Calculated properties

At the harmonic transition-state theory on rev-vdW-DF2 level, the reaction Ru(Me-amd)2(CO)* → Ru(Me-amd)(CO)* + Me-amd* on Al-terminated RuAl(100) (Me-amd: N,N'-dimethylacetamidinate) (remark: this method missed its lab check on barriers; the barrier may be too low, as DFT didn't follow the whole path) shows a lg(k_fwd/s⁻¹) at 200 °C of 9.6, a lg(k_fwd/s⁻¹) at 300 °C of 10.3, a lg(k_fwd/s⁻¹) at 400 °C of 10.8 and a 300 °C reverse rate constant per site at unit coverages, log10(k/s⁻¹) of 2.6.

According to HSE06-D3(BJ)//r2SCAN+rVV10 with a ωB97M-V cluster correction, the reaction SiH2Br2(g) → SiH2Br* + Br* (dissociative adsorption) at two bonded surface atoms (bare Si and bare Si) on otherwise H-passivated Si(110) surface (cell area 1.25 nm²) (remark: not checked against measurements) has a ΔE_ads of the pre-reaction complex (negative when bound) of -0.62 eV and a product energy relative to the isolated reactants of -2.68 eV.

According to CCSD(T)//ωB97X-D3(BJ), the gas-phase dissociative electron attachment e⁻ + ZnMe(O2CH) → Zn(O2CH) + CH3⁻ (remark: not checked against measurements) has a thermochemical onset at 0 K of 3.17 eV.

At the a mean-field microkinetic model on optB88-vdW//rev-vdW-DF2 (worse than guessing on published processes) level, thermal ALD of Mo on Mo(110) from Mo(C6H6)2, then NH3, then H2 (doses: 10 Pa for 2 s then 100 Pa for 10 s then 100 Pa for 10 s, with 5 s purges) (remark: this model missed its lab check; the model has no sink for the precursor's carbon, so any that stays limits growth; self-limited growth, with solid MoN favoured) shows a net growth per cycle of molybdenum at a deposition temperature of 100 °C of 27 atoms/nm².

According to HSE06 on r2SCAN geometries, an O atom (bonded to 3 In and 1 Zn at 1.99 to 2.37 Å) in a-InGaZnO₄ (cooling rate 270 K/ps) (sample 3, generated by quenching, no defect introduced) (remark: such values missed their lab check; a learned potential made the glass) has a ¹⁷O C_Q of -2.63 MHz.

According to scalar-relativistic ωB97M-V, an isolated pair of neutral F and I atoms (lowest electronic state found, relative to the separate atoms) (remark: not checked against measurements) has an interaction energy at a separation of 1.8 Å of -2.808 eV.

At the LAK on r2SCAN geometries level, an O atom (bonded to 3 In; 3.39 Å from the defect) at interstitial H (charge -1; as a hydroxyl; nearest metals In at 2.2 Å, In at 2.4 Å, In at 2.5 Å, In at 3.0 Å and In at 3.4 Å) in amorphous-phase In₂O₃ (remark: such values missed their lab check; a learned potential made the glass; it may ionize in a larger cell; metals trap two of the electrons, and in HSE06 such forms are almost never as stable as charge +1) shows a ¹⁷O C_Q of 3.54 MHz.

According to r2SCAN+rVV10//rev-vdW-DF2, loss of one H atom from adsorbed CH₃CH(CH₃)NCCH₃ to the surface, forming CH₃C(CH₃)NCCH₃* and H*, on Si-terminated CoSi₂(111) (remark: not checked against measurements) has a ΔE of reaction with adsorbates at infinite separation of 0.62 eV.

According to rev-vdW-DF2, a parallel bilayer of ZrSe2 in AbC CaB stacking (stacking listed bottom to top, anions in uppercase) (remark: not checked against measurements; sensitive to the choice of valence shells) has an energy difference ΔE from the AbC AbC configuration of 92.25 meV per unit cell and a vertical separation between the closest atomic planes of neighboring layers of 3.566 angstrom.

At the B2GP-PLYP-D3(BJ)//ωB97X-D3(BJ) level, the reaction MoCl₅(NH₂)(g) + e⁻ → MoCl₄(NH₂)⁺(g) + Cl⁻(g) + e⁻ (remark: not checked against measurements) shows a thermochemical onset at 0 K of 6.60 eV.

At the optB88-vdW//r2SCAN+rVV10 level, 3-hexyne adsorbed on Cu (111), bare (surface cell area 0.88 nm²) (remark: not checked against measurements) shows an adsorption energy for molecular (undissociated) adsorption, negative if favourable of -1.36 eV.

At the r2SCAN+rVV10 level, the reaction OH(surface) + HCl(g) → Cl(surface) + H2O(g) on hydroxylated m-HfO₂(001) (7.6 bridging OH nm⁻²) after exchange of 1.9 OH nm⁻² for Cl (1.05 nm² supercell) (remark: not checked against measurements) shows a ΔE_r averaged over coverage from 0 to this value of 0.01 eV and a coverage-averaged reaction energy, 0.9 nm⁻² → this coverage of -0.07 eV.

According to rev-vdW-DF2, the loss of one H atom from adsorbed CH₃CH(CH₃)OH to the Ru(0001) surface, leaving CH₃CH(CH₂)OH* and H* has a transition-state C–H bond length for the bond being broken of 1.52 angstrom, a rigid-slab imaginary frequency at the first-order saddle point, given as a positive number of 944 1/cm, a net Bader charge of the adsorbate at the transition state of -0.12 e and a ZPE correction to the forward barrier of -0.15 eV.

According to r2SCAN ΔSCF on r2SCAN+rVV10 geometries, a surface O atom (bonded to Si, and to Mo of the adsorbate; accepting an H bond from O; 0.7 Å below the adsorbate-free surface's top heavy atom) beside reacted Mo(NtBu)2(NMe2)2 (turned into C12H31MoN4 (with H from the slab, on O)) on amorphous SiO2 with 4.1 OH per nm² (coverage 0.34 per nm²) (remark: its lab check passed, but had no case like this; one small patch, and a learned potential made the glass; the surface is metastable, as it has a lower form; other products may be lower) has an O 1s core ionization energy (relative to the vacuum level of the surface with no adsorbate, calibrated using one experimental peak) of 536.29 eV, an O 1s relative binding energy (substrate line set to zero) of -1.91 eV, an initial-state part of BE(O 1s) − BE(substrate O 1s) of -1.07 eV and a final-state component of the O 1s CLS (referenced to the substrate line) of -0.84 eV.

At the HSE06 level, N on O's site in β-Ga2O3 [C2/m] (threefold (two tetrahedral Ga neighbors) O site, charge +1, N relaxed off the site) shows an interatomic distance between N and the closest of the oxygen atoms neighboring it or its unrelaxed position of 1.52 angstrom, a N–O stretching force constant for the nearest O among the neighbors of N and of its initial site of 12.9 eV/Å², a nitrogen–gallium separation (2 closest Ga atoms neighbouring N or its initial position) of 1.96 angstrom, a N–Ga bond-stretching force constant k (2 closest Ga among the neighbours of N and of its original site) of 8.6 eV/Å², a nitrogen–gallium separation (3rd closest Ga atom neighbouring N or its initial position) of 2.05 angstrom and a k_stretch(N–Ga) for the 3rd closest Ga to N among those adjacent to it or to its initial site of 5.1 eV/Å².

According to r2SCAN+rVV10//rev-vdW-DF2, the loss of one H atom from adsorbed CH₃CCH₃ to the W(110) surface, leaving CH₃CCH₂* and H* (remark: the same calculation in rev-vdW-DF2 missed its lab check) has an intrinsic activation energy of the surface step, from the adsorbed reactant of 0.01 eV.